We ran RPBE on r2SCAN geometries on an extra Hf atom in amorphous W64B20N16 (relaxed from the largest voids, mean over sites) (remark: the same calculation in r2SCAN missed its lab check; a learned potential made the glass; some hops don't start from their lowest state; single hops understate the barrier to diffusion) and found that its migration barrier of the lowest-energy single hop, relative to its starting site is 2.76 eV and its solution energy at the saddle point of the lowest-barrier hop, relative to bulk Hf is 2.21 eV.